Computed values

Q: What does r2SCAN+U+rVV10 give for Li3CuO2F2 (Cmmm)?
A: The magnetization M is 0.0 μ_B/atom.

Q: What does r2SCAN give for Ta4MoMn (P4/mmm, no. 123)?
A: The shear modulus G is 92 GPa and the elastic modulus is 243 GPa.

Task: estimate the DD-r2SCANH with spin-orbit coupling result for InPaO4 (I41/amd).
Answer: theoretical electronic band gap 4.5 eV

Task: estimate the HSE06 result for HgCd4Ga2Se8 (I-4m2, no. 119).
Answer: theoretical electronic band gap 1.5 eV

Q: What does LDA give for Y4S5 (I4/m, no. 87)?
A: The bulk modulus B_0 is 85 GPa.

Q: What does r2SCAN+rVV10 give for Cd3TeSe2 (Cc, no. 9) (temperature: 300)?
A: The lattice thermal conductivity along the most conductive direction at room temperature (BTE, r2SCAN) is 3.34 W/(m K), the mean κ_lat at room temperature with no phonon–isotope scattering (r2SCAN phonon BTE) is 3.21 W/(m K), the four-phonon scattering fraction for heat-carrying modes at room temperature from the Boltzmann transport equation with r2SCAN is 30.2 %, the phonon MFP at 50% of cumulative κ_L at room temperature from the Boltzmann transport equation with r2SCAN is 112.4 nm, the lattice contribution to the thermal conductivity along a at room temperature (Boltzmann transport, r2SCAN functional) is 3.32 W/(m K) and the lattice thermal cond. κ_latt ∥ b (T = 300 K, r2SCAN, Boltzmann eq.) is 3.05 W/(m K).

Task: estimate the HSE06 result for LuAuO2 (R-3m, no. 166).
Answer: theoretical E_g^dir 3.52 eV

Task: estimate the r2SCAN+rVV10 result for ordered Mg0.25Cd0.25Zn0.5Te (I-42m, no. 121).
Answer: lattice contribution to the thermal conductivity along a at room temperature (Boltzmann transport, r2SCAN functional) 6.50 W/(m K), lattice thermal cond. κ_latt ∥ b (T = 300 K, r2SCAN, Boltzmann eq.) 6.50 W/(m K), lattice contribution to the c-axis thermal conductivity at room temperature from Boltzmann transport theory at the r2SCAN level 5.77 W/(m K), phonon MFP at 50% of cumulative κ_L at room temperature from the Boltzmann transport equation with r2SCAN 163.1 nm, mean κ_lat at room temperature with no phonon–isotope scattering (r2SCAN phonon BTE) 6.40 W/(m K) and four-phonon scattering fraction for heat-carrying modes at room temperature from the Boltzmann transport equation with r2SCAN 19.9 %

Task: estimate the r2SCAN+rVV10 result for CdSn2As2 (R-3m, no. 166).
Answer: second-highest principal plasma energy divided by the highest 1, solar-weighted absorptance of a planar surface 40 %, visible light transmittance of a film 10 nm thick 11 %, Q_LSP (−ε′/ε″) at 633 nm 0.00, reflectivity at 633 nm 57 % and reflectance difference between polarizations at 633 nm 0 points

Task: estimate the r2SCAN result for Zr3Ni4As4 (Pm, no. 6).
Answer: formation enthalpy -0.9 eV/atom

Q: What does PBEsol give for SrNiSi3 (I4mm)?
A: The bulk modulus B_0 is 100 GPa.

Q: What does Boltzmann equation in the hybrid HSE06 give for MgCd4S5 (I-4)?
A: The κ_C/(κ_P + κ_C) at room temperature (phonon BTE, HSE06) is 1.03 %, the ratio of largest to smallest principal lattice thermal conductivity at room temperature from the phonon Boltzmann equation at the HSE06 level is 1.16, the LTC in the most thermally resistive direction at room temperature from the phonon Boltzmann equation at the HSE06 level is 8.48 W/(m K), the mean relative phonon linewidth at room temperature (HSE06) is 1.3 % and the orientationally averaged κ_ph at room temperature from the BTE with HSE06 force constants is 9.40 W/(m K).